Simulation summary

amorphous HfO2, one He atom, at one cell's bottleneck, in a ring of 4 Hf and 4 O atoms, centred 1.2 Å from the nearest atom of the undisturbed glass, closest contact He to Hf 2.06 Å
functional: rev-vdW-DF2 on r2SCAN+rVV10 geometries
remark: not checked against measurements; a learned potential made the glass; bonds of the glass change
barrier to permeation (highest point of the easiest path through the glass, relative to the free gas): 2.14 eV
barrier to diffusion (highest point of the easiest path through the glass, relative to the lowest site): 1.90 eV

InGaZnO4 (amorphous), O atom (bonded to 2 In and 1 Ga; 3.91 Å from the defect) at an O vacancy holding one H (charge -1; as H on metal; the missing O was bonded to 1 Ga and 2 Zn; nearest metals Ga at 1.7 Å, Zn at 1.9 Å, Zn at 2.1 Å, Ga at 3.2 Å and Ga at 3.6 Å)
functional: LAK on r2SCAN geometries
remark: such values missed their lab check; a learned potential made the glass; it may ionize in a larger cell; metals trap two of the electrons, and in HSE06 such forms are almost never as stable as charge +1
quadrupole coupling C_Q of ¹⁷O: -4.72 MHz

BF3/α-quartz SiO2(0001) (bare, Si–O–Si-terminated), coverage 0.70 per nm², intact
functional: r2SCAN+rVV10 in VASP
remark: not checked against measurements
adsorption energy (negative if bound): -0.31 eV

an N vacancy near the interface of Si2N2O on Si(001), 4.6 Å into the amorphous Si2N2O from interface 2, at a site bonded to 3 Si
functional: HSE06
remark: one site in one model; one charge is only metastable; this method missed its lab check
transition level above valence band of Si (+1/0): 1.91 eV
transition level below conduction band of Si (+1/0): -0.78 eV
transition level above valence band of amorphous Si2N2O (+1/0): 3.53 eV
transition level below conduction band of amorphous Si2N2O (+1/0): 1.48 eV
transition level above valence band of Si (+1/-1): 1.37 eV
transition level below conduction band of Si (+1/-1): -0.25 eV

free-standing (111) slab of polar orthorhombic (Pca21) Hf0.5Zr0.5O2 with 6 cation layers, polar axis c, Hf and Zr in alternate planes, with 1 × (OH⁻ added on the positive face and H⁺ added on the negative face) per 45 Å² cell
functional: r2SCAN+rVV10
remark: not checked against measurements
spacing between cation layers 1 and 2 (counted from the polarization's positive face): 2.962 Å
spacing between cation layers 2 and 3 (counted from the polarization's positive face): 2.943 Å
spacing between cation layers 3 and 4 (counted from the polarization's positive face): 2.947 Å
spacing between cation layers 4 and 5 (counted from the polarization's positive face): 2.953 Å
spacing between cation layers 5 and 6 (counted from the polarization's positive face): 2.938 Å

reaction Ru(PhEt)(chd)* → Ru(cyclo[CH2CHCHCHCHCH])(PhEt)* + H* on Ru(0001) precovered with 5.0 H per nm², 1.59 nm² cell, PhEt: ethylbenzene, chd: 1,3-cyclohexadiene
functional: harmonic transition-state theory on RPBE//rev-vdW-DF2
remark: the search may have missed a lower arrangement of the layer; may be too fast, as any rise to the separated fragments isn't counted; the reactant is unbound in this method, so this means little
log10 of the forward rate constant in s⁻¹ (200 °C): 5.9
log10 of the forward rate constant in s⁻¹ (300 °C): 7.2
log10 of the forward rate constant in s⁻¹ (400 °C): 8.1

As dangling bond (backed by two Ga and one In) with O in place of the As near the interface of Al2O3 on In0.5Ga0.5As(110), 0.6 Å into the In0.5Ga0.5As from interface 1, the upper (110) face of In0.5Ga0.5As against Al2O3
functional: HSE06
remark: one site in one model; the defect moves or rebonds away from this site; not checked against measurements
passivation reaction energy (negative if exothermic) exchanging atoms with O2 molecules and grey As (Fermi level at mid-gap of In0.5Ga0.5As): -1.42 eV

atomic N on GaN(0001) with NH2 on 75% and NH3 on 25% of the top Ga atoms, coverage 0.95 per nm²
functional: rev-vdW-DF2//r2SCAN+rVV10
remark: not checked against measurements; the slab has an unscreened polarization field; at best metastable, as a reacted form is lower in r2SCAN+rVV10
adsorption energy (negative if bound): -0.11 eV
adsorption energy (against half a free N2 molecule): 5.05 eV

gaseous OsI2⁺, cation of: osmium diiodide
functional: ωB97M-V//ωB97X-D3(BJ)
ground-state spin multiplicity: 6

otherwise H-passivated Si(001)-(2×1) surface, band of the Si-Ge stretch of GeH3 bonded to Si (mixed with the motion of the slab's own bonds; 2 modes per cell) at the reacting site after the step Ge2H6(g) → GeH3* + GeH3* (at the two atoms of one dimer (bare Si and bare Si)), 2.4 nm² cell
functional: r2SCAN+rVV10
remark: not checked against measurements; this method's intensities are noisy on Si and Ge, and weak ones by twofold or more; the product may have lower forms; less sure, as it couples to atoms that were held
infrared intensity (per cell, field normal to the surface): 0.1 km/mol

ZrO2 in the polar orthorhombic Pca2_1 structure with La replacing 6.25% and Al replacing 6.25% of the cations, charge-balanced by vacancies on 3.12% of the O sites, stress-free, one quasi-random Zr28La2Al2O62 cell, single domain, axis 1 the long one and 3 along the polarization as counted from fluorite
functional: HSE06
remark: not checked against measurements; the polar phase is strongly distorted
elastic constant C44: 60 GPa
elastic constant C55: 43 GPa
elastic constant C66: 76 GPa

CsCl-type RuAl bicrystal with S-for-Al substitution at its Σ5 (210)[001] symmetric tilt boundary, 2.51 solute atoms per nm²
functional: r2SCAN + Landauer transport
remark: this method missed its lab check on pure metals' clean boundaries; may not be converged
specific resistance added to the clean boundary's: 0.71 fΩ m²
specific resistance: 2.52 fΩ m²
mean electron reflection probability: 77.1 %
Landauer conductance per area: 0.3063 ×10¹⁵ S/m²

SiH2F2(ads) → SiH2F(ads) + F(ads) on NiSi(111) with mixed Ni/Si termination
functional: r2SCAN+rVV10//rev-vdW-DF2
remark: not checked against measurements
reaction energy (each species adsorbed separately): -1.18 eV

hydroxylated w-ZnO(0001) with a bridging OH coverage of 5.6 nm⁻², surface Zn atom (bonded to 3 O, and to Cl of the adsorbate; 1.4 Å below the adsorbate-free surface's top heavy atom) beside the adsorbed product of the step O-H* + AlCl3 → O-AlCl2* + HCl, coverage 0.92 per nm²
functional: r2SCAN on r2SCAN+rVV10 geometries
remark: the slab has an unscreened polarization field; the product may have lower forms
Bader charge of Zn (ground state): 1.25 e
Bader charge of Zn (with the core hole, counting its charge): 1.82 e

atomic O adsorbate on the Cu(110) slab, 1.8 O atoms/nm², most stable site
functional: r2SCAN+rVV10 on rescaled rev-vdW-DF2 geometries
remark: the same calculation in rev-vdW-DF2 missed its lab check on pure metals
adsorption energy (O taken from gaseous H2O minus H2, negative if exothermic): 0.58 eV

CH2 adsorbed on fluorinated α-Al2O3(0001), with 15.3 bridging F per nm², coverage 0.73 per nm², intact
functional: r2SCAN+rVV10
remark: at best metastable, as a reacted form is lower in r2SCAN+rVV10; a bond of the surface opens
deformation energy of the surface: 2.97 eV
deformation energy of the adsorbate: 0.25 eV
interaction energy of the deformed adsorbate and surface: -3.35 eV
nonlocal dispersion term of the adsorption energy: -0.16 eV
zero-point energy change on adsorption: 0.29 eV
highest harmonic wavenumber of the adsorbate: 3158 cm-1

aqueous cleavage of the Si-O bond of Si(OSi(OH)3)F2-OSi(OH)3 (a cluster model of SiO2) by HF with H3O⁺, 3 further explicit waters, etchant at 1 mol/L, its parts already together, an alternative to the lowest path found, associative path
functional: ωB97M-V/SMD//B3LYP-D4
remark: this method missed its lab check
Gibbs energy barrier at 25 °C (largest rise from the reactants or any minimum reached first): 46.8 kJ/mol

a-InGaZnO (In:Ga:Zn = 2:1:1), In atom (bonded to 5 O; 2.74 Å from the defect) at interstitial H (charge +1; as a hydroxyl; nearest metals In at 2.6 Å, Ga at 2.6 Å, In at 2.7 Å, Ga at 2.8 Å and In at 2.8 Å)
functional: HSE06 on r2SCAN geometries
remark: such values missed their lab check, which had only other elements; a learned potential made the glass; the sign means little, as η is near 1
quadrupole coupling C_Q of ¹¹⁵In: -239 MHz

SiCl2N(C(CH3)(NCH3))(CH3) adsorbed on Si-terminated IrSi(011) (axes b < a < c)
functional: optB88-vdW//rev-vdW-DF2
remark: the same calculation in rev-vdW-DF2 missed its lab check; some starts fell apart, so it may be short-lived
formation energy (against CH4(g), NH3(g), SiH4(g), HCl(g) and H2(g)): -0.73 eV

4H-SiC in P63mc, C on Si's site next to interstitial H, 4H polytype, charge -1, on the Si site with 4 C at 1.88 to 1.89 Å, atom: Si with 4 C at 1.78 to 1.92 Å, 2.6 Å from the defect
functional: PBEsol ΔSCF on r2SCAN geometries
remark: such values missed their lab check; the frozen core may make Si's shifts 10 to 20% too large
core-level Si 2p binding-energy shift (relative to the same site in the perfect crystal): -0.91 eV
core-level Si 2p binding-energy shift (relative to the mean over Si's sites in the perfect crystal): -0.89 eV

the aqueous cleavage of the Si-O bond of Si(CH3)(OH)2-OSiH3 (a cluster model of a low-k organosilicate) by HF with H3O⁺, 3 further explicit waters, etchant at 1 mol/L, its parts already together, an alternative to the lowest path found, associative path
functional: r2SCAN-D4/SMD//B3LYP-D4
remark: this method missed its lab check
Gibbs energy barrier at 25 °C (largest rise from the reactants or any minimum reached first): 62.3 kJ/mol

the gas-phase ligand exchange HfF4 + Si2H6 → HfHF3 + SiH3SiH2F
functional: transition-state theory with Eckart tunneling on PW6B95-D3(BJ)//ωB97X-D3(BJ)
remark: not checked against measurements
log10 of the rate constant in cm³ molecule⁻¹ s⁻¹ (100 °C, high-pressure limit): -25.9
log10 of the rate constant in cm³ molecule⁻¹ s⁻¹ (200 °C, high-pressure limit): -23.4
log10 of the rate constant in cm³ molecule⁻¹ s⁻¹ (300 °C, high-pressure limit): -21.8
log10 of the rate constant in cm³ molecule⁻¹ s⁻¹ (400 °C, high-pressure limit): -20.6

wurtzite AlN with Mg on 18.8% of the cation sites and compensating vacancies on 6.25% of the N sites, stress-free, one quasi-random Al39Mg9N45 cell, single domain
functional: PBEsol
remark: the same calculation in r2SCAN+rVV10 missed its lab check
piezoelectric constant d33: 13.0 pm/V
piezoelectric constant d31: -4.6 pm/V
piezoelectric constant d15: -3.9 pm/V
piezoelectric constant d33,f of a clamped film (along c): 8.94 pm/V

a free-standing (011) film of 8 cation layers cut from non-polar orthorhombic (Pbcn) ZrO2, indexed on a 5.0 × 5.6 × 5.2 Å cell, bare
functional: r2SCAN+rVV10
remark: not checked against measurements; the Pbcn crystal isn't quite a minimum; the film left that phase as it relaxed, and what it became depends on the search
excess stress per face along the cell's 5.03 Å edge (positive if tensile): -4.71 N/m
excess stress per face perpendicular to the cell's 5.03 Å edge (positive if tensile): -1.44 N/m
magnitude of the shear excess stress per face along the cell's 5.03 Å edge: 0.02 N/m

TaN (tantalum(III) nitride) in P-6m2, freestanding [0001]-oriented nanowire, 1.07 nm in diameter,, 24 atoms per repeat, as Ta12N12, 300 K, current along the wire
functional: PBEsol on rescaled r2SCAN geometries
remark: not checked against measurements; functionals differ widely on its moments
ballistic conductance: 8.24 G₀
ballistic conductance per cross-sectional area: 0.719 ×10¹⁵ S/m²
ratio to the bulk's ballistic conductance per area: 22.5
ratio to the bulk's conductivity (at the same constant relaxation time): 26.3

CH3CN_ads on iridium (111)
functional: rev-vdW-DF2
zero-point energy change on adsorption: 0.03 eV
net Bader charge on the adsorbate: -0.46 e
work function change on adsorption (one adsorbate per 1.03 nm²): -0.49 eV
highest harmonic wavenumber of the adsorbate: 3033 cm-1

ZnSe (zinc monoselenide) in F-43m, 30° Shockley partial dislocation, Burgers vector 1/6⟨112⟩, line along ⟨110⟩, glide plane (111), core structure: glide set, unreconstructed, dipole array with cores 19 Å apart
functional: r²SCAN
remark: not checked against measurements
smallest bond angle (at the Zn core): 94 degrees
largest bond angle (at the Zn core): 125 degrees
lowest change in an atom's Voronoi volume from the bulk (at the Zn core): -2.3 %
highest change in an atom's Voronoi volume from the bulk (at the Zn core): 14.6 %

rutile titanium(IV) oxide in P4_2/mnm, Ge replacing Ti
functional: HSE06
highest stable charge: 2 e
lowest stable charge: 0.00 e

a-InGaZnO (In:Ga:Zn = 1:4:1), metal atom (of those within 4 Å) whose 1s level changes most at interstitial H (charge +1)
functional: LAK ΔSCF on r2SCAN geometries
remark: not checked against measurements; a learned potential made the glass; without the cell's charged background, about 0.2 eV higher per unit of positive charge; some sites include a lasting rearrangement of the glass
core-level Ga 2p binding-energy shift (relative to its element's mean in the defect-free film, mean over 7 sites where that is Ga): 0.22 eV
core-level Ga 2p binding-energy shift (relative to its element's mean in the defect-free film, lowest of 7 sites where that is Ga): -0.11 eV
core-level Ga 2p binding-energy shift (relative to its element's mean in the defect-free film, highest of 7 sites where that is Ga): 0.44 eV

CH3C* → CH3* + C* on Ni(111)
functional: harmonic transition-state theory on rev-vdW-DF2
remark: this method missed its lab check on barriers
log10 of the forward rate constant in s⁻¹ (200 °C): -7.1
log10 of the forward rate constant in s⁻¹ (300 °C): -3.5
log10 of the forward rate constant in s⁻¹ (400 °C): -1.0
log10 of the backward rate constant in s⁻¹ (300 °C, per site at unit coverages): 5.0

Co(0001) (clean surface), surface Co atom (bonded to 9 Co, and to S of the adsorbate; 0.1 Å above the adsorbate-free surface's top heavy atom; one of 2 alike) beside reacted BuSH (split into C4H9S (on Co) and H (on Co)), coverage 1.19 per nm²
functional: r2SCAN ΔSCF on r2SCAN+rVV10 geometries
remark: its lab check passed, but had no case like this; its calibration, in a metal, may not carry over; other products may be lower; about the mean of a spin-split line
core-level Co 2p3/2 binding energy (from the Fermi level, calibrated to one measured line): 778.29 eV

aqueous-phase [Ga(C10H12N2O8)]−, distorted octahedral, singlet, ligand bound by 2 amine N and 4 carboxyl O; ligand, in any protonation state: ethylenediaminetetraacetate
functional: B3LYP-D4/C-PCM with no outer waters
zero-point energy: 630.5 kJ/mol
coordination number of Ga: 6